Simulation summary

crystal	space group	case	method	remark	result
Ru3P2	P-3m1	-	HSE	-	calculated band gap Eg 0.0 eV
Mg2Co2Ga3	C2/m	-	r²SCAN	-	mean separation ⟨d⟩ between cobalt and its 10 closest neighbors 2.578 Å
Y3CdN	P4/mmm	-	r²SCAN	-	volumetric mass density 5.833 g cm⁻³; average distance from each atom to its closest neighbor 2.570 Å; unit cell dimension a 3.590 Å; cell length c 8.684 Å; mean separation ⟨d⟩ between cadmium and its 8 closest neighbors 3.218 Å
LiTlCl4	C2/m	-	vdW-DF3-opt1	-	formation enthalpy -1.2 eV per atom
Pd2AuSn	Fm-3m	-	GGA-PBEsol	-	volume 16 Å^3/atom
YLuNi4Sb2	P-3m1	2 + 2 superlattice	MS-PBEl	-	D(E) averaged from about 0.4 eV below to about 0.4 eV above EF 0.601 states/eV per atom
Ti2TaNbBi2	P4mm	1 + 1 superlattice	r²SCAN	-	calculated band gap Eg 0.0 eV
SrAuSnPb	C2/m	m/n superlattice, m = 2, n = 2	GGA-PBEsol	-	D(E) averaged from about 0.4 eV below to about 0.4 eV above EF 0.383 states/eV per atom
Cu2InAlS2TeSe	P1	m/n superlattice, m = 1, n = 1	GGA-PBEsol	-	hole effective mass mh* harmonically averaged over directions 0.292 m_e
Ti4Ag	I4/mmm	-	HSEsol	-	volume 17 Å^3/atom
TaCoPtAl	Pmma	-	MACE-MPA-0 (machine-learned potential)	-	elastic Debye temperature θD 307.6 K
BaSrCoGe	Pm	m/n superlattice, m = 2, n = 2	vdW-DF2	doubtful: it includes the strain energy of another functional's geometry	formation enthalpy -0.2 eV per atom